Task: estimate the r²SCAN ΔSCF on r²SCAN+rVV10 geometries result for a surface Al atom (bonded to 3 O, and to F of the adsorbate; 0.4 Å above the adsorbate-free surface's top heavy atom; one of 2 alike) beside reacted NF3 (split into NO (with O from the slab, with no bond to the surface) and 3 × F (on Al)) on clean (0001)-oriented α-Al2O3 surface (coverage 0.73 per nm²) (remark: its lab check passed, but had no case like this; its calibration, in a metal, may not carry over; other products may be lower).
Answer: EB(Al 2p3/2) (adsorbate-free surface E_vac = 0, calibrated to one experimental line) 78.17 eV